{"compound": "orthorhombic Pb2CdS3", "space_group": "Immm", "method": "mBJ", "calculated VBM–CBM gap [eV]": 1.5}
{"compound": "tetragonal AgHg2AlSe4", "space_group": "I-42m", "method": "GW (G₀W₀@HSE06)", "calculated VBM–CBM gap [eV]": 1.2}
{"compound": "monoclinic Hf2TiSe4S2", "space_group": "C2/m", "method": "HSE06+D3(BJ)", "calculated VBM–CBM gap [eV]": 0.8}
{"compound": "tetragonal ordered Al0.5In0.5O", "space_group": "I4mm", "system": "-2% uniaxial strain along [110]", "method": "HSE06", "calculated VBM–CBM gap [eV]": 3.5}
{"compound": "hexagonal Ni2Ge", "space_group": "P6_3/mmc", "system": "-1% biaxial strain in the (11-20) plane", "method": "HISS", "calculated VBM–CBM gap [eV]": 0.0}
{"compound": "tetragonal In2STe2", "space_group": "I4_1md", "method": "r2SCAN", "calculated VBM–CBM gap [eV]": 1.5}
{"compound": "cubic Fe2PbO4", "space_group": "Fd-3m", "method": "PBEsol+SOC", "remark": "not the ground state", "calculated VBM–CBM gap [eV]": 0.0}
{"compound": "orthorhombic B4P2AsSb", "space_group": "Amm2", "system": "at 10 GPa", "method": "HSE12", "calculated VBM–CBM gap [eV]": 1.4}
{"compound": "tetragonal LaLuScCu3", "space_group": "I4/mmm", "method": "HSE06", "calculated VBM–CBM gap [eV]": 0.0}
{"compound": "orthorhombic ScSbO4", "space_group": "Cmmm", "system": "-0.8% uniaxial strain along [010]", "method": "r2SCAN", "calculated VBM–CBM gap [eV]": 2.2}
{"compound": "orthorhombic LaPd", "space_group": "Cmcm", "method": "r2SCAN+SOC", "calculated VBM–CBM gap [eV]": 0.0}
{"compound": "chalcopyrite ZnSiP2", "space_group": "I-42d", "method": "HSE06", "calculated VBM–CBM gap [eV]": 2.0, "experimental value": "band gap 2.13 eV (chalcopyrite, 300 K, pseudodirect, undoped)"}
{"compound": "monoclinic CaGe3S4", "space_group": "Pm", "system": "-1.2% biaxial strain in the (010) plane", "method": "HSE06", "calculated VBM–CBM gap [eV]": 1.0}
{"compound": "Na6OTe2", "space_group": "Fm-3m", "method": "DD-RSH-CAM", "calculated VBM–CBM gap [eV]": 1.7}
{"compound": "hexagonal BiTeF", "space_group": "P6_3mc", "system": "+1% biaxial strain in the (0001) plane", "method": "PBE0-1/3+SOC", "calculated VBM–CBM gap [eV]": 2.1}
{"compound": "K2Na2OSe", "space_group": "P4mm", "system": "+1.6% biaxial strain in the (100) plane, other dimensions held", "method": "DD-r2SCANH", "calculated VBM–CBM gap [eV]": 4.0}
{"compound": "monoclinic TeSe2", "space_group": "C2", "system": "+0.8% uniaxial strain along [010]", "method": "HSE06+D3", "remark": "doubtful: the k-points may have missed a band edge, or a crossing of bands", "calculated VBM–CBM gap [eV]": 1.6}
{"compound": "orthorhombic AgInSb", "space_group": "Fmmm", "method": "LDA", "calculated VBM–CBM gap [eV]": 0.0}
{"compound": "cubic ordered Ge0.125Si0.875", "space_group": "P-43m", "method": "B1WC", "calculated VBM–CBM gap [eV]": 1.1}
{"compound": "trigonal Ga3P2Bi", "space_group": "P3m1", "method": "PBEsol+D3(BJ)", "calculated VBM–CBM gap [eV]": 0.0}
{"compound": "hexagonal CoBi", "space_group": "P6_3/mmc", "system": "on the lattice of CoSb", "method": "r2SCAN+rVV10", "calculated VBM–CBM gap [eV]": 0.0, "experimental value": "unstrained CoBi (phase not stated): band gap 0 eV (a metal, no gap)"}
{"compound": "Zr3CuAu2Ga3Sn3", "space_group": "P-1", "system": "-3% biaxial strain in the (010) plane, other dimensions held", "method": "r2SCAN", "calculated VBM–CBM gap [eV]": 0.0}
{"compound": "rhombohedral TaWTi2C4", "space_group": "R3m", "method": "PBEsol", "calculated VBM–CBM gap [eV]": 0.0}
{"compound": "hexagonal ScCuSn", "space_group": "P6_3mc", "method": "HSE06", "calculated VBM–CBM gap [eV]": 0.0}